With CCSD(T)//PBE0-D3(BJ), we obtain for the gas-phase reaction TiCp2Cl2 + HF → TiCp2FCl + HCl (remark: not checked against measurements) a ΔH_298K for the reaction of -1.8 kJ/mol.